Simulation summary

Compound  System  Theory  Remark  Result
pair of neutral Kr and Pd atoms in vacuum  most stable electronic state found, E = 0 for the dissociated atoms  scalar-relativistic ωB97M-V  not checked against measurements  interatomic potential at 0.7 Å 812.3 eV; interatomic potential at 0.8 Å 501.6 eV; interatomic potential at 0.9 Å 307.9 eV; interatomic potential at 1 Å 189.2 eV; interatomic potential at 1.1 Å 118.2 eV; interatomic potential at 1.2 Å 75.11 eV
an isolated pair of neutral Ar and In atoms  lowest electronic state found, relative to the separate atoms  scalar-relativistic Hartree-Fock  not checked against measurements  interatomic potential at 3.25 Å 0.142 eV
an isolated pair of neutral Cu and Rh atoms  lowest electronic state found, relative to the separate atoms  scalar-relativistic Hartree-Fock  not checked against measurements  interatomic potential at 0.7 Å 577.0 eV; interatomic potential at 0.8 Å 336.8 eV; interatomic potential at 0.9 Å 206.5 eV; interatomic potential at 1 Å 130.0 eV; interatomic potential at 1.1 Å 82.13 eV; interatomic potential at 1.2 Å 52.58 eV
pair of neutral P and Xe atoms in vacuum  most stable electronic state found, E = 0 for the dissociated atoms  scalar-relativistic ωB97M-V  not checked against measurements  interatomic potential at 2 Å 3.895 eV; interatomic potential at 2.2 Å 2.138 eV; interatomic potential at 2.4 Å 1.446 eV; interatomic potential at 2.6 Å 1.231 eV; interatomic potential at 2.8 Å 0.712 eV; interatomic potential at 3 Å 0.377 eV
an isolated pair of neutral Xe and Ta atoms  lowest electronic state found, relative to the separate atoms  scalar-relativistic CCSD(T)  not checked against measurements; lacks spin-orbit coupling, which matters here  interatomic potential at 2 Å 7.197 eV; interatomic potential at 2.2 Å 3.311 eV; interatomic potential at 2.4 Å 1.510 eV; interatomic potential at 2.6 Å 0.708 eV; interatomic potential at 2.8 Å 0.351 eV; interatomic potential at 3 Å 0.184 eV
an isolated pair of neutral Na and Au atoms  lowest electronic state found, relative to the separate atoms  scalar-relativistic ωB97M-V  not checked against measurements  interatomic potential at 2 Å -0.597 eV; interatomic potential at 2.2 Å -1.701 eV
an isolated pair of neutral I and Bi atoms  lowest electronic state found, relative to the separate atoms  scalar-relativistic Hartree-Fock  not checked against measurements; lacks spin-orbit coupling, which matters here  interatomic potential at 2 Å 7.902 eV; interatomic potential at 2.2 Å 2.724 eV; interatomic potential at 2.4 Å 0.284 eV; interatomic potential at 2.6 Å -0.721 eV
pair of neutral Kr and Zr atoms in vacuum  most stable electronic state found, E = 0 for the dissociated atoms  scalar-relativistic MP2  not checked against measurements  interatomic potential at 1.4 Å 42.57 eV; interatomic potential at 1.5 Å 29.42 eV; interatomic potential at 1.6 Å 20.44 eV; interatomic potential at 1.8 Å 9.869 eV; interatomic potential at 2 Å 4.656 eV; interatomic potential at 2.2 Å 2.300 eV
an isolated pair of neutral Pd and W atoms  lowest electronic state found, relative to the separate atoms  scalar-relativistic r²SCAN  not checked against measurements; lacks spin-orbit coupling, which matters here  interatomic potential at 1.1 Å 144.1 eV; interatomic potential at 1.2 Å 88.34 eV; interatomic potential at 1.3 Å 53.96 eV; interatomic potential at 1.4 Å 32.46 eV; interatomic potential at 1.5 Å 19.11 eV; interatomic potential at 1.6 Å 10.77 eV
pair of neutral H and Mg atoms in vacuum  most stable electronic state found, E = 0 for the dissociated atoms  scalar-relativistic r²SCAN  not checked against measurements  interatomic potential at 0.25 Å 199.4 eV; interatomic potential at 0.3 Å 134.9 eV; interatomic potential at 0.35 Å 95.92 eV; interatomic potential at 0.4 Å 71.31 eV; interatomic potential at 0.45 Å 55.03 eV; interatomic potential at 0.5 Å 43.71 eV
an isolated pair of neutral Mg and Ta atoms  lowest electronic state found, relative to the separate atoms  scalar-relativistic r²SCAN  not checked against measurements; lacks spin-orbit coupling, which matters here  interatomic potential at 1.5 Å 14.98 eV; interatomic potential at 1.6 Å 10.62 eV; interatomic potential at 1.8 Å 5.357 eV; interatomic potential at 2 Å 2.423 eV; interatomic potential at 2.2 Å 0.680 eV; interatomic potential at 2.4 Å -0.207 eV
pair of neutral Al and Ca atoms in vacuum  most stable electronic state found, E = 0 for the dissociated atoms  scalar-relativistic Hartree-Fock  not checked against measurements  interatomic potential at 1 Å 83.03 eV; interatomic potential at 1.1 Å 56.89 eV; interatomic potential at 1.2 Å 39.11 eV; interatomic potential at 1.3 Å 27.33 eV; interatomic potential at 1.4 Å 19.56 eV; interatomic potential at 1.5 Å 14.35 eV